Simulation summary

Y5BSe4 (I4/m) by r2SCAN (remark: metallic, and in good metals electrons carry most of the heat) → electronic thermal conductivity LσT at room temperature (Wiedemann–Franz) 25 W/mK, Pugh's ratio B/G 1.51, longitudinal sound velocity 5.19 km s⁻¹, transverse sound velocity 3.08 km s⁻¹, mean sound speed 3.41 km s⁻¹, θ_Debye 355 K, minimum phonon thermal conductivity 0.77 W/mK
HfPd6Sn (P4/mmm) by r2SCAN (remark: metallic, and in good metals electrons carry most of the heat) → electronic thermal conductivity LσT at room temperature (Wiedemann–Franz) 45 W/mK, Pugh's ratio B/G 2.34, longitudinal sound velocity 4.78 km s⁻¹, transverse sound velocity 2.49 km s⁻¹, mean sound speed 2.79 km s⁻¹, θ_Debye 330 K, minimum phonon thermal conductivity 0.86 W/mK
Zn2AuCaGe (I4mm) by r2SCAN (remark: metallic, and in good metals electrons carry most of the heat) → electronic thermal conductivity LσT at room temperature (Wiedemann–Franz) 57 W/mK, Pugh's ratio B/G 2.49, longitudinal sound velocity 3.99 km s⁻¹, transverse sound velocity 2.04 km s⁻¹, mean sound speed 2.29 km s⁻¹, θ_Debye 254 K, minimum phonon thermal conductivity 0.62 W/mK
AlRuNiTi (F-43m) by r2SCAN (remark: metallic, and in good metals electrons carry most of the heat) → electronic thermal conductivity LσT at room temperature (Wiedemann–Franz) 36 W/mK, Pugh's ratio B/G 2.21, longitudinal sound velocity 6.56 km s⁻¹, transverse sound velocity 3.48 km s⁻¹, mean sound speed 3.89 km s⁻¹, θ_Debye 490 K, minimum phonon thermal conductivity 1.3 W/mK